{"formula": "amorphous indium gallium zinc oxide with an atomic ratio of In:Ga:Zn = 3:1:1", "case": "Zn atom (neighbours O at 2.04, 2.08, 2.11 and 2.13 Å; H at 1.67 Å; nearest metal Zn at 2.92 Å; 1.67 Å from the defect) at interstitial H (charge -1; as H on metal; nearest metals Zn at 1.7 Å, In at 1.9 Å, In at 3.0 Å, In at 3.3 Å and Ga at 3.4 Å)", "xc": "LAK ΔSCF on r2SCAN geometries", "remark": "not checked against measurements; a learned potential made the glass; usually not the lowest form at this charge; without the cell's charged background, about 0.2 eV higher per unit of positive charge", "XPS chemical shift ΔE_b of the Zn 2p level relative to its mean in the defect-free film [eV]": 0.41}